CN<sub>4</sub>Si<sub>2</sub> (Aea2), (010) in-plane biaxial strain of -3%
functional: HSE06 hybrid DFT
maximum first-shell Si–neighbour separation r<sub>max</sub>: 1.714 Å
(010) out-of-plane strain: 0.974 %